Formula; Space group; Case; Method; Remark; Isotropic hyperfine parameter A_iso of ¹⁴N [MHz]; Axial part b of the ¹⁴N hyperfine interaction (A∥ = a_iso + 2b) [MHz]
wurtzite GaN; P63mc; interstitial Ag, charge +2, spin 1/2, about Cs symmetry, nucleus: N with 3 Ga at 1.90 to 2.01 Å and 1 Ag at 2.07 Å, with the most spin; r2SCAN on HSE06 geometries; in a test radical the isotropic part was over 25% off the all-electron value; 40.8; 27.2